Task: estimate the r²SCAN result for F diffusion along the Σ5 (001) twist grain boundary in bcc W (remark: this method missed its lab check).
Answer: F interstitial migration barrier along [310] 0.82 eV and F interstitial migration barrier along [-130] 0.82 eV

Task: estimate the r2SCAN+rVV10 result for the reaction Hf* + F* + Al(CH3)3(g) → Hf(CH3)* + AlF(CH3)2(g) at a top Hf atom (originally bonded to 6 F) on (-111) HfF4 (1.78 nm² surface cell) (remark: not checked against measurements).
Answer: ΔE_rxn for the ligand-uptake step 0.26 eV